First-principles data

In1 P1 in #216 (in tension along [211], other stresses relaxed) was studied in GGA-PBEsol (remark: not checked against measurements), where its critical engineering strain εc at peak tensile stress equals 20 %.
An O atom (bonded to 1 Ga and 2 Zn; 3.81 Å from the defect) at interstitial H (charge +1; as a hydroxyl; nearest metals Ga at 2.5 Å, In at 2.7 Å, In at 2.7 Å, In at 2.8 Å and Zn at 3.1 Å) in low-density a-InGaZnO4 model with ρ = 5.53 g·cm⁻³ was studied in r²SCAN (remark: such values missed their lab check; a learned potential made the glass), where its ¹⁷O quadrupole coupling C_Q (eQV_zz/h) equals 5.48 MHz and its quadrupolar asymmetry parameter ηQ equals 0.30.
A surface N atom (bonded to 2 Si, and to Si of the adsorbate; 0.1 Å below the adsorbate-free surface's top heavy atom) beside reacted SiCl4 (split into Cl3Si (on N and Si) and Cl (on Si)) on bare β-Si3N4(0001) (coverage 0.67 per nm²) was studied in r²SCAN+rVV10 (remark: the surface is metastable, as it has a lower form; other products may be lower), where its shortest N–Si bond length equals 1.77 Å, its longest N-Si bond distance equals 1.80 Å and its surface–adsorbate N–Si bond length equals 1.71 Å.
Within a collision-limit estimate on r²SCAN-D4//PBE0-D3(BJ), the gas-phase reaction GaH2(OEt) → GaH2 + OEt (remark: not checked against measurements) is found to have a log10 of the upper-bound first-order rate constant (s⁻¹) in the high-pressure limit at 200 °C of -22.3, a log10 of the upper-bound first-order rate constant (s⁻¹) in the high-pressure limit at 300 °C of -15.1 and a log10 of the upper-bound first-order rate constant (s⁻¹) in the high-pressure limit at 400 °C of -10.1.